{"formula": "CaRhO6Br", "sg": "P312, No. 149", "xc": "DFT-LDA", "orientationally averaged effective hole mass (harmonic average) [m₀]": 1.464}
{"formula": "Sc2S", "sg": "P-3m1", "xc": "GGA-PBEsol", "phonon-limited basal-plane resistivity at room temperature [micro-ohm cm]": 47.40, "phonon-limited resistivity along the c axis at room temperature [micro-ohm cm]": 42.70, "λe-ph": 0.235, "electron mean free path (EMFP) at room temperature [nm]": 4.620}
{"formula": "IrAl5", "sg": "Pmmm, No. 47", "case": "+1.6% biaxial strain in the (010) plane", "xc": "HISS", "calculated band gap Eg [eV]": 0.00}
{"formula": "RbNbSe3", "sg": "Cmc21", "case": "-1% biaxial strain in the (001) plane", "xc": "GGA-PBEsol", "mean atomic volume [A^3/atom]": 26.9}
{"formula": "CaMnCr4Se8", "sg": "F-43m, No. 216", "case": "+1% uniaxial strain along [111], other dimensions held", "xc": "GGA-PBEsol", "remark": "without LO-TO splitting", "highest phonon wavenumber at q = 0 (without LO–TO splitting) [cm^-1]": 284}
{"formula": "AlSc2Ga2N5", "sg": "R-3m, No. 166", "xc": "r²SCAN", "me* [m₀]": 0.49}
{"formula": "Ca3SnF2", "sg": "Cmcm", "case": "+1.6% biaxial strain in the (001) plane", "xc": "WC", "calculated min. direct gap [eV]": 1.069}
{"formula": "ScCu2Ga4", "sg": "R-3m, No. 166", "case": "on the lattice of ScIr2Ga4", "xc": "r²SCAN", "resistivity ρ at 300 K [micro-ohm cm]": 22.6}
{"formula": "LaNi3Zn2", "sg": "Cmmm", "xc": "GGA-PBEsol", "longitudinal wave speed cL in a polycrystal [km s⁻¹]": 4.779, "shear sound speed (polycrystalline) [km s⁻¹]": 2.436, "Debye temperature from elastic constants [K]": 330.2}
{"formula": "GaAu2Cu9", "sg": "P-3m1, No. 164", "xc": "r²SCAN", "mean atomic volume [A^3/atom]": 12.8}
{"formula": "BaOsRuO6", "sg": "P312, No. 149", "xc": "MACE-MPA-0 (machine-learned potential)", "lowest q = 0 optical phonon frequency ν_opt (minus sign if imaginary) [cm^-1]": 72.05}
{"formula": "Cu2SnCl6", "sg": "R3, No. 146", "xc": "r2SCAN+D3(BJ)-ATM+SOC", "orientationally averaged effective hole mass (harmonic average) [m₀]": 3.116}
{"formula": "Ca4AsSe2Cl", "sg": "I4/mmm", "xc": "DD-r2SCANH", "calculated band gap Eg [eV]": 2.71}
{"formula": "TeP2O6F2", "sg": "P-3, No. 147", "case": "+1% biaxial strain in the (0001) plane", "xc": "r2SCAN+D3(BJ)", "remark": "without LO-TO splitting", "highest phonon wavenumber at q = 0 (without LO–TO splitting) [cm^-1]": 1068}
{"formula": "ScNbS4", "sg": "C2/m, No. 12", "xc": "r²SCAN", "remark": "without LO-TO splitting", "highest phonon wavenumber at q = 0 (without LO–TO splitting) [cm^-1]": 465}
{"formula": "ZrSi2", "sg": "Cmcm", "xc": "DFT-LDA", "remark": "without LO-TO splitting", "highest phonon wavenumber at q = 0 (without LO–TO splitting) [cm^-1]": 450}
{"formula": "CuAg3", "sg": "P-6m2, No. 187", "xc": "DFT-LDA", "c33 [GPa]": 253.6, "c44 [GPa]": 33.87, "isotropic Poisson ratio (VRH)": 0.382, "longitudinal wave speed cL in a polycrystal [km s⁻¹]": 4.298, "shear sound speed (polycrystalline) [km s⁻¹]": 1.875, "Debye temperature from elastic constants [K]": 256.2}
{"formula": "Sr2SiO4", "sg": "Fddd, No. 70", "xc": "PBE0+SOC", "calculated band gap Eg [eV]": 6.41}
{"formula": "baddeleyite TiO2", "case": "+1.5% shear strain between [100] and [010]", "xc": "r²SCAN", "average nearest-neighbor distance [Å]": 1.906, "shortest bond length from O to its first coordination sphere [Å]": 1.857, "longest center-to-vertex distance in the O coordination polyhedron [Å]": 2.235}
{"formula": "CsKAuP", "sg": "P21/m", "xc": "r²SCAN", "mean atomic volume [A^3/atom]": 31.8}
{"formula": "Zr2HfS2Se4", "sg": "P3m1", "xc": "r2SCAN+rVV10", "me* [m₀]": 0.54}
{"formula": "Li3PSe4", "sg": "Pmn21, No. 31", "case": "at 6 GPa", "xc": "r²SCAN", "remark": "doubtful: two programs disagree under PBEsol", "mean atomic volume [A^3/atom]": 19.9}
{"formula": "WPtRh", "sg": "P4/nmm, No. 129", "case": "on the lattice of WPtCu", "xc": "GAM", "near-Fermi-level density of states (DOS, window half-width ≈ 0.2 eV) [states/eV per atom]": 1.316}
{"formula": "HfSc2Mn3Ge3", "sg": "Amm2, No. 38", "xc": "r²SCAN", "mean atomic volume [A^3/atom]": 17.2}